Calculated properties

Within r2SCAN+rVV10, NbTaSi$_2$C$_4$ (P3m1) (-4.5% biaxial strain in the (10-10) plane) (remark: doubtful) is found to have a near-Fermi-level density of states (DOS, window half-width ≈ 0.2 eV) of 0.298 states/eV per atom.
MoWVSi$_6$ (Fmm2) was studied in vdW-DF-cx, where its near-Fermi-level density of states (DOS, window half-width ≈ 0.2 eV) equals 0.327 states/eV per atom.
Within DFT-PBEsol, Al$_4$AuSi (P4/mmm) is found to have a near-Fermi-level density of states (DOS, window half-width ≈ 0.2 eV) of 0.278 states/eV per atom, a Voigt–Reuss–Hill shear modulus of 44.61 GPa, a Hill Young's modulus E$_H$ of 116.2 GPa, a single-crystal elastic constant C11 of 168.7 GPa, a single-crystal elastic constant C12 of 51.40 GPa and a single-crystal elastic constant C13 of 73.26 GPa.
YGeTe (P4/nmm) was studied in DFT (r2SCAN), where its near-Fermi-level density of states (DOS, window half-width ≈ 0.2 eV) equals 0.461 states/eV per atom.
Pt$_3$Hf$_5$ (P-4m2) was studied in DFT-PBEsol, where its near-Fermi-level density of states (DOS, window half-width ≈ 0.2 eV) equals 0.704 states/eV per atom.
RuNb$_2$Ti (F-43m) (at 9 GPa) was studied in MS2, where its near-Fermi-level density of states (DOS, window half-width ≈ 0.2 eV) equals 0.921 states/eV per atom and its average band velocity magnitude at E$_F$ equals 4.566 10⁵ m/s.
AlAgTa (I4mm) (on the lattice of TaPtAl) was studied in rev-vdW-DF2, where its near-Fermi-level density of states (DOS, window half-width ≈ 0.2 eV) equals 0.454 states/eV per atom and its average band velocity magnitude at E$_F$ equals 4.403 10⁵ m/s.
Cu$_2$RhMg$_3$ (P-3m1) was studied in hybrid DFT (HSE06), where its near-Fermi-level density of states (DOS, window half-width ≈ 0.2 eV) equals 0.332 states/eV per atom.
Within r2SCAN+SOC, SnHg$_7$ (Fm-3m) is found to have a near-Fermi-level density of states (DOS, window half-width ≈ 0.2 eV) of 0.322 states/eV per atom.
GaBAsSb (Pmm2) was studied in TPSS, where its near-Fermi-level density of states (DOS, window half-width ≈ 0.2 eV) equals 0.044 states/eV per atom.
Within DFT (LDA), Ag$_2$ZrY (Amm2) is found to have a near-Fermi-level density of states (DOS, window half-width ≈ 0.2 eV) of 1.258 states/eV per atom and an average band velocity magnitude at E$_F$ of 1.976 10⁵ m/s.
Within DFT (r2SCAN), RuCoCaGe$_2$ (I-4m2) is found to have a near-Fermi-level density of states (DOS, window half-width ≈ 0.2 eV) of 0.548 states/eV per atom, a direction-averaged Drude plasma frequency of 3.665 eV, a Drude ħω_p (ab-plane component) of 3.349 eV, a Drude ħω_p (c-axis component) of 4.226 eV, a directionally averaged resistivity–mean free path product of 15.03 10⁻¹⁶ Ω m² and a ρ$_{0λ}$ within the basal plane of 17.42 10⁻¹⁶ Ω m².